We ran EAM (force field) on PdNi (space group P3̄m1) and found that its lowest optical phonon at the zone centre (negative if imaginary) is 65.44 cm⁻¹.
We ran LDA on TiSiO₄ (titanium orthosilicate) (space group Cmmm) and found that its lowest optical phonon at the zone centre (negative if imaginary) is 115.9 cm⁻¹.
When CoNi₃GeSi₃ (space group Pm) is calculated with MACE-MPA-0 (machine-learned potential), the lowest optical phonon at the zone centre (negative if imaginary) is 132.8 cm⁻¹.
When Mg₂ZnO₃ (space group I4/mmm) (uniaxial strain ε = +0.8% along [100]) is calculated with rigid-ion Morse (force field), the lowest optical phonon at the zone centre (negative if imaginary) is 165.3 cm⁻¹.
We ran r2SCAN on bromellite (beryllia) (under biaxial strain of +2.4% in the (101̄0) plane) and found that its lowest optical phonon at the zone centre (negative if imaginary) is 328.7 cm⁻¹.
When spinel Y₂CdS₄ (under biaxial strain of +1% in the (001) plane) is calculated with PBEsol, the lowest optical phonon at the zone centre (negative if imaginary) is 52.23 cm⁻¹.
We ran PET-OMat-S (machine-learned potential) on pyrite-type germanium oxide and found that its lowest optical phonon at the zone centre (negative if imaginary) is 175.8 cm⁻¹.
When CuZnO₂ (space group P3m1) is calculated with MACE-MPA-0 (machine-learned potential), the lowest optical phonon at the zone centre (negative if imaginary) is 67.94 cm⁻¹.
When NbPdSi₂ (space group Pmma) is calculated with PET-OMat-S (machine-learned potential), the lowest optical phonon at the zone centre (negative if imaginary) is 74.96 cm⁻¹.
We ran PBE+D3(BJ) on α-titanium nitride bromide (space group Pmmn) (under biaxial strain of -0.75% in the (001) plane) and found that its lowest optical phonon at the zone centre (negative if imaginary) is 69.12 cm⁻¹.
When KSn₂ (space group Fd3̄m) is calculated with SevenNet-0 (machine-learned potential), the lowest optical phonon at the zone centre (negative if imaginary) is -55.41 cm⁻¹.
When TiGeO₄ (space group P2₁/c) (uniaxial strain ε = -4.5% along [100]) is calculated with PBEsol, the lowest optical phonon at the zone centre (negative if imaginary) is 62.79 cm⁻¹, the mean electronic relative permittivity is 6.196 and the long-wavelength refractive index (mean over directions) is 2.489.